crystal; symmetry; system; theory; remark; result
Li8S3O; Pm-3m; -; PBE; doubtful: the cell and its end members may not have kept one structure; energy of mixing ΔE_mix (reference states: Li2O and Li2S, both in space group Fm-3m) 78.17 meV per atom
HfTi2N3; P2/m; -; r2SCAN; -; ΔHf -1.90 eV atom⁻¹
SnBiSbTe4; R-3m; two-dimensional (2D) nanosheet, layer count 1; r²SCAN+rVV10; doubtful; ionization energy 5.04 eV
Mn2Cu3; C2/m; (100) surface, 11.0 Å film; PET-OMat-S (machine-learned potential); -; surface energy per unit area 1.78 J/m²
zincblende Si0.5Ge0.5 (1 1 0); F-43m; H-terminated 3.9 Å slab; PBEsol; -; ionization energy 4.97 eV
GaPO4; I-4; (100) surface, 9.9 Å film; PBE; -; ionization energy 8.48 eV
Al2InGaAs2Sb2; Pmm2; -; PET-MAD-S 1.6 (machine-learned potential); -; volume per atom 27.3 Å³/atom
GeSiC2; P3m1; -; PBEsol; -; "lattice parameter along the a axis 3.147 Å; lattice parameter c 5.179 Å; ρ 4.665 g/cm3; ⟨dNN⟩ 1.909 Å; average bond length from Ge to its 4 closest atoms 1.957 Å"